Computed values

compound; symmetry; system; method; V/N [Å³/atom]
BAl2P3; P3m1; -; PBEsol; 17.5
Y3Si6N11; #100; -2.25% biaxial strain parallel to (110); PET-MAD-S 1.6 (machine-learned potential); 11.4
ordered Sn0.1Si0.4Ge0.5; #8; -2% [001] uniaxial strain; r2SCAN; 22.3
NaAlTe2; #156; -; BLYP; 37.9
In3GaP2As2; #8; +0.5% [010] uniaxial strain; MACE-MPA-0 (machine-learned potential); 26.7
ordered Al0.5In0.5Sb; #216; -; LDA; 30.7
AuSn3; Fm-3m; -; PBE; 25.0
W3GeSi5; Imm2; -; PET-MAD-S 1.6 (machine-learned potential); 13.6
ordered AlP0.25Sb0.75; #25; -; PBE; 27.7
CaPbHf2O6; #123; -; PBEsol; 13.6
AlB2-type NbB2; P6/mmm; -; PBEsol; 9.1
Au3Ag3In2; #187; -; PBEsol; 17.9